Computed values

Compound & Space group & Case & Theory & Result \\
\hline
Al₃Ni₂ & P3̄m1, No. 164 & Cᵢ, another low-energy site, C next to 5 Al, host Ni displaced off lattice sites, 0.71 Å from the nearest ideal Ni site & r²SCAN & C LVM energy (lowest of 3 modes, fixed host) 31 meV; C vibrational energy ħω (middle of three modes, frozen host lattice) 47 meV; highest vibrational mode energy ħω of C (host atoms fixed) 66 meV \\
Ta & P4₂/mnm, No. 136 & C interstitial migration, at the highest-energy saddle point for 3D diffusion, C coordinated by 5 Ta & r²SCAN & ħω of C (softer of two modes perpendicular to the path, fixed host) 58 meV; higher vibrational energy ħω of C perpendicular to the migration path (host atoms fixed) 94 meV \\